[ωB97M-V/C-PCM//B3LYP-D4] the aqueous oxidation of the Ge-H bond of Ge(SiH3)(OH)2-H (a cluster model of SiGe) by H2O2, 3 further explicit waters, etchant at 1 mol/L, multistep oxidation (remark: this method missed its lab check; ωB97M-V's barriers for Ge and SiGe are far above those from measured etch rates): Gibbs energy barrier at 25 °C (largest rise from the reactants or any minimum reached first) = 147.3 kJ/mol, log10 of the Eyring rate per bond in s⁻¹ (25 °C, 1 mol/L of etchant) = -13.0
[r2SCAN meta-GGA] a-InGaZnO (In:Ga:Zn = 2:1:3), O atom (bonded to 4 Zn; 3.52 Å from the defect) at an O vacancy (charge +2; the missing O was bonded to 1 In, 1 Ga and 2 Zn; nearest metals Zn at 2.2 Å, Ga at 2.3 Å, Zn at 2.4 Å, In at 2.6 Å and Zn at 3.4 Å) (remark: such values missed their lab check; a learned potential made the glass): quadrupole coupling C_Q of ¹⁷O = -2.64 MHz, field-gradient asymmetry η = 0.47
[r²SCAN on HSE06 geometries] wurtzite AlN (P63mc), Ge on Al's site next to interstitial N, charge -1, spin 1/2, about Cs symmetry (remark: this charge is never the stable one): net spin on all the Al atoms = 0.16 electrons, net spin on all the Ge atoms = 0.31 electrons, net spin on all the N atoms = 0.53 electrons
[rev-vdW-DF2] H2O2 adsorbed on Ir(111) precovered with 7.8 Cl per nm², 1.03 nm² cell (remark: the layer rearranges into a higher form than its reference, and a lower one may exist; the search may have missed a lower arrangement of the layer): net Bader charge on the adsorbate = 0.05 e, work function change on adsorption = -0.18 eV, highest harmonic wavenumber of the adsorbate = 3164 cm-1
[r²SCAN ΔSCF on r²SCAN+rVV10 geometries] amorphous SiO2 with 4.1 F per nm², C atom (bonded to H, C and N; one of 2 alike) of intact adsorbed 1,3-dimethylimidazol-2-ylidene, coverage 0.69 per nm² (remark: its lab check passed, but had no case like this; one small patch, and a learned potential made the glass; the surface is metastable, as it has a lower form): core-level C 1s binding energy (from the vacuum level of the adsorbate-free surface, calibrated to one measured line) = 292.02 eV
[r²SCAN on r²SCAN+rVV10 geometries] a-SiOC (9 at.% C, H-free, Si42C10O64 supercell), reaction Si-C + CH3OH → Si-OCH3 + H-C of one molecule with one Si-C bond, one typical bond, r(Si–C) = 1.95 Å, CN(attacked Si) = 2 O + 2 C, CN(leaving C) = 4 Si, θ at C = 96°, 103°, 127° relative to the bond (remark: the same calculation in r2SCAN+rVV10 missed its lab check on reaction energies; the glass is a bond-switching model): reaction energy (from the free gas and the empty glass, negative if favourable) = 1.15 eV
[RPBE//rev-vdW-DF2] reaction Ru(dmbd)(CO)3* → Ru(dmbd)(CO)2* + CO* on Ru(10-15) precovered with 1.2 dmbd per nm², 1.69 nm² cell, dmbd: 2,3-dimethylbutadiene (remark: the clean surface was searched harder than the layer; only an estimate, as no saddle converged; it binds differently on the clean surface; the top lies below the separated reactants or products): energy of the transition state less that on the clean surface, both relative to the gas = 0.46 eV
[ωB97M-V//r²SCAN+rVV10] MoO2Cl2 on InP(100)(2×2) terminated by P dimers carrying one H per dimer, molecular adsorption, coverage 0.72 nm⁻² (remark: not checked against measurements): adsorption energy (negative if bound) = -1.21 eV
[ωB97X-D3(BJ)] gaseous RuH(cymene)(PH2), cymene: p-cymene: dipole moment = 3.28 D
[rev-vdW-DF2] reaction HfCp2(NH)* → HfCp2N* + H* on Hf/N-terminated HfN(100): N-H distance in the transition state (breaking bond) = 1.46 Å, magnitude of the transition state's imaginary frequency (rigid slab) = 1313 cm-1, net Bader charge on the adsorbate in the transition state = -0.96 e, zero-point correction to the forward barrier = -0.11 eV
[LDA on r²SCAN+rVV10 geometries] freestanding (001)-oriented monoclinic ZrO2 (P21/c) thin film with a thickness of 6 cation layers, 2×1 cell, bare, 2 Al on Zr sites and 1 O vacancy per 54 Å² cell, dopants in the outermost cation layer (remark: the same calculation in r2SCAN+rVV10 missed its lab check; the doped film is only metastable with the dopants in the middle): segregation energy from the film's middle (negative if favorable) = -0.917 eV per Al
[optB88-vdW//rev-vdW-DF2] the reaction Rh(acac)3* → Rh(CH3C(O)CHC(CH2)O)(acac)2* + H* on Rh(211) precovered with 11.2 B per nm², 1.78 nm² cell, acac: acetylacetonate (remark: the same calculation in rev-vdW-DF2 missed its lab check on clean surfaces' barriers): energy of the transition state relative to the gas-phase reactant = -1.89 eV, energy of the transition state less that on the clean surface, both relative to the gas = 0.47 eV